1. HfSi3O8 (P3): RPBE calculated band gap E_g 5.1 eV
2. Cd6S5Se (Cm): PBE calculated band gap E_g 1.0 eV
3. Ga4MgBa (#47): PBE calculated band gap E_g 0.0 eV
4. ZnCdMg2O4 (#8): HSE06 calculated band gap E_g 2.4 eV
5. MoSeTe (#186): r2SCAN calculated band gap E_g 0.7 eV
6. BaK2Si4 (#46), (001)-plane biaxial strain: +1.5%, cell clamped out of plane: HSEsol calculated band gap E_g 1.7 eV
7. Al2NP (#156): revPBE calculated band gap E_g 0.0 eV
8. GeSiO4 (#65), +1% uniaxial deformation along [001]: HSE06@PBE calculated band gap E_g 4.8 eV
9. GeSiAs2O (#9), (100) biaxial strain, ε = -3.6%: HSE06@PBE (remark: doubtful: the step to a band edge, which was taken from another method's bands, may not hold here) calculated band gap E_g 1.1 eV
10. La2O3 (#191), starting from the P321 structure: GW (G0W0 from PBE) calculated band gap E_g 2.6 eV [expt.: La2O3 (P-3m1): band gap = 6.0 eV (approximate)]
11. SnHf2SiO8 (#119): B3LYP calculated band gap E_g 5.6 eV
12. Si2GeSn (#115), (110) biaxial strain, ε = +1%: mBJ calculated band gap E_g 0.7 eV